Simulation summary

crystal; case; functional; remark; result
bare Cu(111); tricarbonyl(1,3-cyclohexadiene)ruthenium adsorbed, 0.88 nm² cell, gas at 10 Pa; transition-state theory on r2SCAN+rVV10; a lower, reacted state exists; log10(equilibrium coverage) of the molecularly adsorbed species at 250 °C, as a fraction of sites and with reactions neglected -3.6
bare Ru(0001) slab; "HfCl4 adsorbed on a full inhibitor layer of butanal (bound by butanal → C4H7O* + ½ H2; 3.8 per nm²), 1.57 nm² cell, gas at 10 Pa"; transition-state theory on r2SCAN+rVV10; "not checked against measurements; it binds more strongly between the inhibitors; with estimated vibrations"; log10(equilibrium coverage) of the molecularly adsorbed species at 250 °C, as a fraction of sites and with reactions neglected -8.8
methylated amorphous SiO2 (a model of SiOCH), with 2.8 Si-CH3 and 1.4 OH per nm²; RuO4 adsorbed, 1.45 nm² cell, gas at 10 Pa; transition-state theory on optB88-vdW//r2SCAN+rVV10; "not checked against measurements; a lower, reacted state exists; one patch of a glass that a learned potential made; the slab may have a lower form"; log10(equilibrium coverage) of the molecularly adsorbed species at 250 °C, as a fraction of sites and with reactions neglected -5.6
bare W(110) slab; Mo(C6H6)2 adsorbed, 1.13 nm² cell, gas at 10 Pa; transition-state theory on optB88-vdW//r2SCAN+rVV10; "not checked against measurements; a structure isn't fully relaxed; crowded by its periodic images; the adsorbed molecule has a nearly broken bond"; log10(equilibrium coverage) of the molecularly adsorbed species at 250 °C, as a fraction of sites and with reactions neglected 0.0
TiN (100), bare; "tricarbonyl(trimethylenemethane)ruthenium adsorbed on a full inhibitor layer of hexanethiol (bound by HexSH → C6H13S* + ½ H2; 5.6 per nm²), 1.78 nm² cell, gas at 10 Pa"; transition-state theory on rev-vdW-DF2//r2SCAN+rVV10; "not checked against measurements; its electronic state is in doubt; with estimated vibrations"; log10(equilibrium coverage) of the molecularly adsorbed species at 250 °C, as a fraction of sites and with reactions neglected -12.1
OH-terminated amorphous Ta2O5 (4.7 OH nm⁻²); "MoO2Cl2 adsorbed on a full inhibitor layer of butanethiol (bound by BuSH + OH* → C4H9S* + H2O; 3.1 per nm²), 1.27 nm² cell, gas at 10 Pa"; transition-state theory on optB88-vdW//r2SCAN+rVV10; "not checked against measurements; one patch of a glass that a learned potential made; the slab has a lower form; with estimated vibrations"; log10(equilibrium coverage) of the molecularly adsorbed species at 400 °C, as a fraction of sites and with reactions neglected -7.9
bare Mo(110) slab; "MoO2Cl2 adsorbed on a full inhibitor layer of hexanethiol (bound by HexSH → C6H13* + S* + ½ H2; 2.6 per nm²), 1.54 nm² cell, gas at 10 Pa"; transition-state theory on r2SCAN+rVV10; "not checked against measurements; the inhibitors move aside, over an unknown barrier; with estimated vibrations"; log10(equilibrium coverage) of the molecularly adsorbed species at 400 °C, as a fraction of sites and with reactions neglected 0.0
OH-terminated amorphous Al2O3 (7.2 OH nm⁻²); bis(ethylcyclopentadienyl)ruthenium adsorbed, 1.11 nm² cell, gas at 10 Pa; transition-state theory on rev-vdW-DF2//r2SCAN+rVV10; "not checked against measurements; includes a surface proton's move; one patch of a glass that a learned potential made; the slab has a lower form"; log10(equilibrium coverage) of the molecularly adsorbed species at 250 °C, as a fraction of sites and with reactions neglected -5.2
amorphous Si3N4 with 4.3 NH2 and 4.3 NH per nm²; "HfCl4 adsorbed on a full inhibitor layer of butanoic acid (bound by nPrCOOH + NH2* → C4H7O2* + NH3; 4.3 per nm²), less one molecule per cell,, 1.16 nm² cell, gas at 10 Pa"; transition-state theory on r2SCAN+rVV10; "not checked against measurements; one patch of a glass that a learned potential made; the slab has a lower form; with estimated vibrations"; log10(equilibrium coverage) of the molecularly adsorbed species at 250 °C, as a fraction of sites and with reactions neglected 0.0
amorphous HfO2 with 6.7 OH per nm², carrying the product of O-H* + RuO4 → O-RuO3(OH)*; H2 adsorbed, 1.19 nm² cell, gas at 10 Pa; transition-state theory on r2SCAN+rVV10; "not checked against measurements; one patch of a glass that a learned potential made"; log10(equilibrium coverage) of the molecularly adsorbed species at 250 °C, as a fraction of sites and with reactions neglected -7.1